First-principles data

Q: What does HSE give for Be1 C2 Si2 in R3m, no. 160?
A: The calculated smallest direct band-gap energy E_g,dir is 1.85 eV.